First-principles data

We ran transition-state theory on optB88-vdW//r2SCAN+rVV10 on the reaction O-H* + SiHCl3 → O-SiHCl2* + HCl on amorphous SiO2 with 4.1 OH/nm² (10 Pa gas pressure, 1.45 nm² cell) (remark: r2SCAN+rVV10 missed its lab check on sticking probabilities; a lower path may exist; one patch of a glass that a learned potential made; the adsorbed and transition states count from slightly different forms of the surface; the reference surface relaxed to a lower form; the slab has a lower form) and found that its lg(r_net / s⁻¹) per site, competing pathways excluded, T = 150 °C is -3.7.
When the reaction [C4H11O3Si]H* + HfCl4 → [C4H11O3Si]HfCl3* + HCl at a full inhibitor layer of butyltrihydroxysilane (bound by Si(nBu)(OH)3 → SiC4H11O3* + ½ H2; 5.1 per nm²) on clean (0001) facet of Ru (10 Pa gas pressure, 1.57 nm² cell) is calculated with transition-state theory on optB88-vdW//r2SCAN+rVV10 (remark: not checked against measurements; with estimated vibrations), the lg(r_net / s⁻¹) per site, competing pathways excluded, T = 150 °C is -10.8, the lg(r_net / s⁻¹) per site, competing pathways excluded, T = 250 °C is -8.9 and the lg(r_net / s⁻¹) per site, competing pathways excluded, T = 350 °C is -7.5.
We ran transition-state theory on rev-vdW-DF2//r2SCAN+rVV10 on the reaction [C4H10N]* + MoCl5 → Cl* + [C4H10N]MoCl4* at a full inhibitor layer of butylamine (bound by BuNH2 → C4H10N* + ½ H2; 5.6 per nm²), less one molecule per cell, on bare (100) face of TiN (10 Pa gas pressure, 1.78 nm² cell) (remark: not checked against measurements; from a constrained structure, not a true saddle; in the adsorbed product the ligand only bridges to the surface; no saddle was found; the product can fall back, so it assumes a further step that takes 1 s; the separated products may be too high; with estimated vibrations) and found that its lg(r_net / s⁻¹) per site, competing pathways excluded, T = 250 °C is -1.9, its lg(r_net / s⁻¹) per site, competing pathways excluded, T = 400 °C is -1.5 and its lg(r_net / s⁻¹) per site, competing pathways excluded, T = 550 °C is -1.9.
We ran transition-state theory on rev-vdW-DF2//r2SCAN+rVV10 on the reaction HfCp(NMe2)3 → C11H22HfN3* + H* (by C-H scission; HfCp(NMe2)3 = (cyclopentadienyl)tris(dimethylamido)hafnium) at a full inhibitor layer of isopropanol (bound by iPrOH → C3H7O* + ½ H2; 3.4 per nm²) on clean (111) facet of Cu (10 Pa gas pressure, 1.48 nm² cell) (remark: not checked against measurements; a product has no bond to the surface, and might desorb; assumes that the H is carried off; the inhibitors move aside, over an unknown barrier; with estimated vibrations) and found that its lg(r_net / s⁻¹) per site, competing pathways excluded, T = 150 °C is -9.8, its lg(r_net / s⁻¹) per site, competing pathways excluded, T = 250 °C is -8.5 and its lg(r_net / s⁻¹) per site, competing pathways excluded, T = 350 °C is -7.5.
When the reaction MoCl5 → MoCl4* + Cl* on (110)-oriented Mo with a (2×1) superstructure of O in threefold hollows (one O per two surface Mo atoms) (10 Pa gas pressure, 1.12 nm² cell) is calculated with transition-state theory on optB88-vdW//r2SCAN+rVV10 (remark: r2SCAN+rVV10 missed its lab check on sticking probabilities; a higher saddle may lie on the way; an upper limit; includes a rearrangement of the surface; no saddle was found; the adsorbed molecule has a nearly broken bond), the lg(r_net / s⁻¹) per site, competing pathways excluded, T = 150 °C is 4.2, the lg(r_net / s⁻¹) per site, competing pathways excluded, T = 250 °C is 4.1, the lg(r_net / s⁻¹) per site, competing pathways excluded, T = 350 °C is 4.1 and the lg(r_net / s⁻¹) per site, competing pathways excluded, T = 450 °C is 4.1.
We ran transition-state theory on r2SCAN+rVV10 on the reaction SiH3(NSi2H6) → SiH3(NSi2H6)* (between the inhibitors) at a full inhibitor layer of aniline (bound by aniline → C6H6N* + ½ H2; 2.7 per nm²) on clean (110) facet of W (10 Pa gas pressure, 1.48 nm² cell) (remark: not checked against measurements; from a constrained structure, not a true saddle; the inhibitors move aside, over an unknown barrier; the top may be a constrained point on the way into the layer; with estimated vibrations) and found that its lg(r_net / s⁻¹) per site, competing pathways excluded, T = 150 °C is 2.7, its lg(r_net / s⁻¹) per site, competing pathways excluded, T = 250 °C is 2.2 and its lg(r_net / s⁻¹) per site, competing pathways excluded, T = 350 °C is 1.5.
We ran transition-state theory on ωB97M-V//r2SCAN+rVV10 on the reaction [C4H9S]* + ZrCl4 → Cl* + [C4H9S]ZrCl3 at a full inhibitor layer of butanethiol (bound by BuSH + OH* → C4H9S* + H2O; 3.3 per nm²) on amorphous HfO2 with 6.7 OH/nm² (10 Pa gas pressure, 1.19 nm² cell) (remark: not checked against measurements; in the adsorbed product the ligand only bridges to the surface; no saddle was found; one patch of a glass that a learned potential made; the products lie above the transition state; with estimated vibrations) and found that its lg(r_net / s⁻¹) per site, competing pathways excluded, T = 150 °C is -3.7, its lg(r_net / s⁻¹) per site, competing pathways excluded, T = 250 °C is 1.1 and its lg(r_net / s⁻¹) per site, competing pathways excluded, T = 350 °C is 3.4.
We ran transition-state theory on optB88-vdW//r2SCAN+rVV10 on the reaction Ru(cymene)(chd) → C16H21Ru* + H* (by C-H scission, and then H2O leaves to the gas, taking the surface's OH with it; Ru(cymene)(chd) = (1,3-cyclohexadiene)(p-cymene)ruthenium) on Cu2O(100) with 5.6 bridging OH per nm² (a model of copper's native oxide) (1.43 nm² cell, gas at 10 Pa) (remark: r2SCAN+rVV10 missed its lab check on sticking probabilities; a lower path may exist; an upper limit; crowded by its periodic images) and found that its lg(r_net / s⁻¹) per site, competing pathways excluded, T = 150 °C is -5.0, its lg(r_net / s⁻¹) per site, competing pathways excluded, T = 250 °C is -3.8, its lg(r_net / s⁻¹) per site, competing pathways excluded, T = 350 °C is -3.5 and its lg(r_net / s⁻¹) per site, competing pathways excluded, T = 450 °C is -3.2.